We ran optB88-vdW on L12 Rh3Ta(111) (13.3 Å slab) and found that its density of states N(E) averaged over approximately E_F ± 0.2 eV is 0.805 states/eV per atom.